Calculated properties

Task: estimate the r2SCAN+rVV10 result for (001)-oriented polar orthorhombic HfO2 (space group Pca2_1) between short-circuited (110)-oriented molybdenum electrodes (8 cation planes thick, bcc Mo strained to fit the film, abrupt single-domain model, polarization counted from cubic fluorite, polarized from bottom to top, with one O moved from the film's outermost layer into the electrode at the top interface, one per 79 Å², neutral cell, planes counted from the interface that the polarization points away from) (remark: not checked against measurements).
Answer: defect-induced band shift in cation layer 1 with respect to the Fermi level -0.04 eV, defect-induced band shift in cation layer 2 with respect to the Fermi level -0.09 eV, defect-induced band shift in cation layer 3 with respect to the Fermi level -0.14 eV, defect-induced band shift in cation layer 4 with respect to the Fermi level -0.18 eV, defect-induced band shift in cation layer 5 with respect to the Fermi level -0.24 eV and defect-induced band shift in cation layer 6 with respect to the Fermi level -0.29 eV

Task: estimate the r2SCAN+rVV10 result for a wurtzite Al0.67Sc0.33N(0001) film sandwiched between Ti-terminated TiN(111) electrodes under short-circuit conditions (8 cation planes thick, ordered alloy with zigzag chains of the rarer cation, rock-salt TiN strained to fit the film, abrupt single-domain model, polarized from bottom to top, with one added N atom in the layer of cation plane 4 from the bottom, one per 55 Å², neutral cell, planes counted from the interface that the polarization points away from) (remark: not checked against measurements; the electrode is strained by up to 5.6%).
Answer: defect-induced band shift in cation layer 1 with respect to the Fermi level 0.06 eV, defect-induced band shift in cation layer 2 with respect to the Fermi level 0.39 eV, defect-induced band shift in cation layer 3 with respect to the Fermi level 0.63 eV, defect-induced band shift in cation layer 4 with respect to the Fermi level 0.78 eV, defect-induced band shift in cation layer 5 with respect to the Fermi level 0.69 eV and defect-induced band shift in cation layer 6 with respect to the Fermi level 0.49 eV